First-principles data

We ran PBEsol ΔSCF on r²SCAN geometries on Mg on Si's site in beta-Si3N4 in P63/m (charge -2, atom: N with 2 Si at 1.65 Å and 1 Mg at 1.94 Å, 1.9 Å from the defect) (remark: such values missed their lab check) and found that its core-level N 1s binding-energy shift (relative to the same site in the perfect crystal) is -2.56 eV and its core-level N 1s binding-energy shift (relative to the mean over N's sites in the perfect crystal) is -2.47 eV.

We ran HSE06 ΔSCF on r²SCAN+rVV10 geometries on an N atom (in C6H20HfN3O3Sn; bonded to 2 C and Sn; one of 2 alike) of the adsorbed product of the step Hf-O-H* + Sn(NMe2)4 → Hf-O-Sn(NMe2)3* + HNMe2 (earlier: HfCl4 binds at O-H and loses Cl as HCl, then H2O replaces the grafted group's Cl with OH, releasing HCl (three times)) on α-cristobalite SiO₂(101) slab with single (Q3) silanols at a coverage of 4.9 nm⁻² (adsorbate coverage of 0.61 per nm²) (remark: not checked against measurements; the product may have lower forms) and found that its core-level N 1s binding-energy shift (relative to N bonded to 2 C and Sn in gaseous Sn(NMe2)4) is 0.72 eV.

When a nitrogen–nitrogen defect pair (Nᵢ–Nᵢ) in monoclinic HfO₂ in No. 14 (charge -2, on the O site with 3 Hf at 2.04 to 2.14 Å, atom: N with 1 N at 1.24 Å and 3 Hf at 2.19 to 2.60 Å, part of the defect) is calculated with r²SCAN ΔSCF (remark: such values missed their lab check), the core-level N 1s binding-energy shift (relative to N on O's site at charge -1) is 3.01 eV, the initial-state part of the N 1s shift (relative to N on O's site at charge -1) is 2.89 eV and the final-state (screening) part of the N 1s shift (relative to N on O's site at charge -1) is 0.12 eV.

We ran PBEsol ΔSCF on r²SCAN+rVV10 geometries on an N atom (in H3N2; bonded to 2 H and N, and to Ru of the surface) of the adsorbed product of the step N2H4 → NHNH2* + H* (N2H4 dissociates at a bond to H) on clean Ru(0001) (adsorbate coverage of 0.99 per nm²) (remark: not checked against measurements; the product may have lower forms) and found that its core-level N 1s binding-energy shift (relative to N bonded to 2 H and N in gaseous N2H4, after adding the adsorbate-free surface's work function) is -0.32 eV.